{"compound": "ordered Sr0.5Ca0.5Cu2O3", "space_group": "Pmm2", "method": "SevenNet-0 (machine-learned potential)", "elastic Debye temperature θ_D [K]": 335.8}
{"compound": "ordered In0.5Ga0.5As0.75Sb0.25", "space_group": "Cm", "method": "SevenNet-l3i5 (machine-learned potential)", "elastic Debye temperature θ_D [K]": 215.1}
{"compound": "LiFeHfTiO6", "space_group": "R3", "method": "MACE-MPA-0 (machine-learned potential)", "elastic Debye temperature θ_D [K]": 461.2}
{"compound": "ordered Cs0.5Rb0.5K2OCl", "space_group": "P4/m", "method": "MACE-MPA-0+D3(BJ) (machine-learned potential)", "elastic Debye temperature θ_D [K]": 229.4}
{"compound": "K3Ag3SbAs", "space_group": "R3m", "method": "DFT (PBEsol)", "elastic Debye temperature θ_D [K]": 168.0}
{"compound": "Cs2SiH2F4", "space_group": "C2/m", "method": "DFT (PBEsol)", "elastic Debye temperature θ_D [K]": 185.9}
{"compound": "HfZn3Al3", "space_group": "R-3m", "method": "DFT (PBEsol)", "elastic Debye temperature θ_D [K]": 378.0}
{"compound": "Y2Rh2Zn", "space_group": "C2/c", "method": "DFT (PBEsol)", "elastic Debye temperature θ_D [K]": 262.8}
{"compound": "Ti3Pt4Si4", "space_group": "Immm", "method": "PET-OMat-S (machine-learned potential)", "elastic Debye temperature θ_D [K]": 351.3}
{"compound": "HfAu", "space_group": "Pmma", "method": "DFT (PBEsol)", "elastic Debye temperature θ_D [K]": 166.4}
{"compound": "V2Se3", "space_group": "Cm", "method": "DFT (PBEsol)", "elastic Debye temperature θ_D [K]": 328.3}
{"compound": "BaVSn2F8", "space_group": "P-1", "method": "DFT (PBEsol)", "elastic Debye temperature θ_D [K]": 243.6}
{"compound": "Ag2CuAl2", "space_group": "Imm2", "method": "DFT (PBEsol)", "elastic Debye temperature θ_D [K]": 296.0}
{"compound": "ZnVO3", "space_group": "Cmcm", "method": "DFT (PBEsol)", "elastic Debye temperature θ_D [K]": 373.6}
{"compound": "NbP4", "space_group": "C2/c", "method": "PET-OMAD-S (machine-learned potential)", "elastic Debye temperature θ_D [K]": 558.3}
{"compound": "YAgTiS4", "space_group": "Imma", "method": "PET-OMat-S (machine-learned potential)", "elastic Debye temperature θ_D [K]": 283.4}
{"compound": "Fr2TeS2", "space_group": "Cmc21", "method": "DFT (PBEsol)", "elastic Debye temperature θ_D [K]": 124.3}
{"compound": "YNiIn2", "space_group": "Cmcm", "method": "r2SCAN meta-GGA", "elastic Debye temperature θ_D [K]": 297.8}
{"compound": "Y2Ge3", "space_group": "Immm", "method": "DFT (PBEsol)", "elastic Debye temperature θ_D [K]": 344.6}
{"compound": "RbK2Br3", "space_group": "P1", "method": "DFT (PBEsol)", "elastic Debye temperature θ_D [K]": 151.4}
{"compound": "NbMo2Pt2Si6", "space_group": "Cm", "method": "r2SCAN meta-GGA", "elastic Debye temperature θ_D [K]": 399.6}
{"compound": "Sc6Cd5Si", "space_group": "Cmmm", "method": "MACE-MPA-0 (machine-learned potential)", "elastic Debye temperature θ_D [K]": 269.7}
{"compound": "La4Hf2TiO12", "space_group": "R-3", "method": "MACE-MPA-0 (machine-learned potential)", "elastic Debye temperature θ_D [K]": 437.3}
{"compound": "V12Cr2FeRu", "space_group": "I4/mmm", "method": "PET-OMat-S (machine-learned potential)", "elastic Debye temperature θ_D [K]": 390.9}
{"compound": "Sc3ZrO6", "space_group": "P21/m", "method": "DFT (PBEsol)", "elastic Debye temperature θ_D [K]": 658.3}
{"compound": "HfTa4Sb4", "space_group": "I4/m", "method": "PET-MAD-S 1.6 (machine-learned potential)", "elastic Debye temperature θ_D [K]": 267.9}
{"compound": "Ti2Ta2Pt4Al5Cu3", "space_group": "Fmm2", "method": "PET-OMat-S (machine-learned potential)", "elastic Debye temperature θ_D [K]": 293.4}
{"compound": "CaZn2Al2", "space_group": "I4/mmm", "method": "HSE06 hybrid DFT", "elastic Debye temperature θ_D [K]": 361.6}
{"compound": "CaZnAl", "space_group": "Imm2", "method": "DFT (PBEsol)", "elastic Debye temperature θ_D [K]": 394.4}
{"compound": "germanium carbide", "space_group": "P42/mnm", "method": "DFT (PBEsol)", "elastic Debye temperature θ_D [K]": 661.8}
{"compound": "La4CoBi2", "space_group": "Cmmm", "method": "HSE06 hybrid DFT", "elastic Debye temperature θ_D [K]": 156.3}
{"compound": "RuPd5GeSi2", "space_group": "Amm2", "method": "DFT (PBEsol)", "elastic Debye temperature θ_D [K]": 301.8}